DFT results

crystal, space group, method, result
monoclinic La3Pt2Sn4, C2/m, DFT (r2SCAN), dNN(Pt–Sn) 2.65 Å; dNN(La–Pt) 3.18 Å; dNN(La–Sn) 3.35 Å
tetragonal DyFeSi, P4/nmm, DFT (r2SCAN), dNN(Fe–Si) 2.41 Å; dNN(Dy–Fe) 2.94 Å
tetragonal As3HfSc2, I4/mmm, DFT (r2SCAN), dNN(Hf–As) 2.70 Å; dNN(Sc–As) 2.72 Å
Rb2SrNpO4, P2/m, r2SCAN+U, dNN(Np–O) 2.20 Å; dNN(Sr–O) 2.52 Å; dNN(Rb–O) 2.86 Å
tetragonal In5MgZr4, P4/mmm, DFT (r2SCAN), dNN(Zr–In) 3.12 Å; dNN(In–In) 3.15 Å; dNN(Mg–Mg) 3.15 Å
triclinic AgFS, P-1, DFT (r2SCAN), dNN(S–S) 1.94 Å; dNN(Ag–F) 2.22 Å
tetragonal Ge2Na2Se6Zn, I4/mcm, r2SCAN+rVV10, dNN(Ge–Se) 2.34 Å; dNN(Zn–Se) 2.48 Å; dNN(Na–Se) 3.00 Å
tetragonal Ir3Mg2NiSn4, P-4m2, DFT (r2SCAN), dNN(Ir–Sn) 2.59 Å; dNN(Ni–Sn) 2.59 Å; dNN(Mg–Ir) 3.10 Å